InNi2Y2 [Cmmm]; PBE; net spin moment: 0.00 μ_B/atom
Br5F2Fe3 [P2/m]; r2SCAN+U+rVV10; calculated VBM–CBM gap: 1.05 eV
Ge3IrNa [I4mm]; r²SCAN; volume: 19.5 Å³ per atom
Mn4O3F2 [Pmma]; r2SCAN+U; D_calc: 4.37 g/cm3
AcAs2Pd2 [I4/mmm]; r²SCAN; net spin moment: 0.00 μ_B/atom
Ir3B2 [P63/mmc]; r²SCAN; D_calc: 17.03 g/cm3; cohesive energy: 6.93 eV per atom; N(EF): 0.30 per eV per atom
As2BiCs2Tl [Cmcm]; r2SCAN+rVV10; net spin moment: 0.00 μ_B/atom
CsF6Fe3O6Se2 [P-3m1]; r2SCAN+U; volume: 15.3 Å³ per atom
quadruple perovskite Cu3EuFe4O12; r²SCAN; enthalpy of formation: -1.51 eV per atom
La3Lu4YO12 [Pm]; PBEsol; average linear CTE at 300 K from full quasi-harmonic PBEsol calculations: 8.6 10⁻⁶/K; fraction of the positive thermal expansion canceled by negative-Grüneisen modes at 300 K (PBEsol): 0.0 %
Mn2Co4GaP [P4/mmm]; r²SCAN; D_calc: 8.36 g/cm3; E_hull (compound itself excluded from the hull): 23 meV atom⁻¹; cohesive energy: 4.28 eV per atom; N(EF): 0.34 per eV per atom
Be2MnNiP [P4/nmm]; r2SCAN+rVV10; net spin moment: 0.00 μ_B/atom
LiMgPt2 [I4/mmm]; r²SCAN; modulus of elasticity in shear: 52 GPa; elastic modulus (E): 137 GPa
AlO4Os [P2/c]; r²SCAN; D_calc: 8.00 g/cm3; cohesive energy: 5.81 eV per atom
Mn2OS [I-42d]; PBE; net spin moment: 0.00 μ_B/atom
Co2O2(SO4)·3H2O [Cc]; r2SCAN+rVV10; enthalpy of formation: -1.20 eV per atom
LaOS2Tl [P4/nmm]; r2SCANh; enthalpy of formation: -1.88 eV per atom
LuMnMo2O12Re [R3]; r2SCAN+U; D_calc: 3.75 g/cm3; E_hull (compound itself excluded from the hull): 31 meV atom⁻¹
B3Cd5FO9 [Cm]; r²SCAN; D_calc: 5.82 g/cm3; E_hull (compound itself excluded from the hull): -5 meV atom⁻¹; cohesive energy: 4.77 eV per atom
Cu2FeO4V [P21/m]; r²SCAN; D_calc: 5.56 g/cm3; E_hull (compound itself excluded from the hull): 82 meV atom⁻¹; cohesive energy: 5.10 eV per atom
Li2EuSiSe4 [I-42m]; r²SCAN; net spin moment: 0.00 μ_B/atom
CuSeTl [P63/mmc]; r2SCAN+rVV10; enthalpy of formation: -0.29 eV per atom [lab value: CuSeTl (P4/nmm): formation enthalpy = -81.37 kJ/mol, or -0.2811 eV/atom (298 K, EMF)]
cobalt(II) iodide (CoI2) [I-42d]; r2SCAN+U+rVV10; maximal altermagnetic spin-splitting energy: 0.19 eV; energy of the lowest non-altermagnetic order relative to the lowest altermagnetic order: 7.2 meV per magnetic atom
F6Fe2Mg [Cmmm]; r2SCAN+U; volume: 11.8 Å³ per atom